Calculated properties

* 2H-NbS2 (P63/mmc): r²SCAN+D4 volume 19.8 Å³ per atom
* monoclinic ytterbium sesquioxide: r2SCAN meta-GGA largest atomic moment 0.92 μB, magnetisation 0.00 T, lead of parallel spins over the best other order 0.0 meV per magnetic atom [observed: Yb2O3 (Ia-3): ordered moment = 1.05 μB (for Yb, 1.25 K, site I)]
* rhenium(IV) fluoride (ReF4) (Cmce, no. 64): HSE06 hybrid DFT calculated band gap 3.05 eV
* Cs2PdS2 (Immm, no. 71): optB86b-vdW volume 28.4 Å³ per atom
* EuGaHF4 (P4/nmm, no. 129): r²SCAN+rVV10 formation energy -2.82 eV per atom
* MgNiSb (P4/nmm): GGA-PBEsol volume 18.0 Å³ per atom
* half-Heusler NaMgP: r2SCAN meta-GGA electronic permittivity by r2SCAN 6.22
* Mn5FeGa2 (P-4m2, no. 115): r²SCAN+rVV10 net magnetic moment 0.36 μB per atom